According to r²SCAN+U, MnO₃Po (Pnma) has a magnetization M of 0.0 μB/atom.

At the DFT-PBE level, BeO₅SrY₂ (I4/mcm) shows a calculated electronic band gap of 4.2 eV.

At the DFT-PBE level, Bi₂IO₄Tm (P4/mmm) shows an enthalpy of formation of -1.9 eV atom⁻¹.

At the DFT-PBE level, BeS₂Zn (I4̄2d) shows an average volume per atom of 17 A^3/atom.

At the DFT-r2SCAN level, Cr₃K₂Mo₃Se₆ (P6̄) shows an average volume per atom of 22 A^3/atom.

At the r²SCAN+U+rVV10 level, Cl₆CoV (R3̄) shows a calculated smallest direct gap of 0.95 eV.

According to DFT-r2SCAN, HfSe₃Tl₂ (P2₁/m) has a magnetization M of 0.0 μB/atom.

At the DFT-r2SCAN level, Sc3SiN (Pm-3m) shows an enthalpy of formation of -1.2 eV atom⁻¹.

At the r²SCAN+U fit to orders, mean field level, CrF2 (I4/mcm) (transition: Néel) shows a T_N^MF (total-energy mapping) of 766 K.

According to DFT-PBE, cubic potassium metatantalate has a B0 of 188 GPa. In experiments on it, the bulk modulus is 235 GPa (cubic perovskite, adiabatic).

At the DFT-HSE06 level, LiLuS₂ (R3̄m) shows an average volume per atom of 19 A^3/atom.

According to DFT-r2SCAN, CuGe₂O₆Sr (P1̄) has a calculated electronic band gap of 1.9 eV.

At the HSE06, on r²SCAN+rVV10's cells level, As₂Cs₅Cu (R3̄m) shows a pressure coefficient of the HSE06 band gap of -71.6 meV per GPa.

According to r²SCAN+U, MnF4 (I-42m) has an enthalpy of formation of -2.4 eV atom⁻¹. As measured, MnF4 (phase not stated) has a formation enthalpy of -1108 kJ/mol (298 K).

According to DFT-r2SCAN, Au₂CdF₈ (I4/m) has a theoretical density of 6.66 g/cm3, an energy above the convex hull of competing phases of 78 meV per atom and an energy of cohesion of 2.86 eV atom⁻¹.

At the r²SCAN+rVV10 level, F₅GaK₂ (I4mm) shows a theoretical density of 3.04 g/cm3, an energy above the convex hull of competing phases of 121 meV per atom and an energy of cohesion of 4.13 eV atom⁻¹.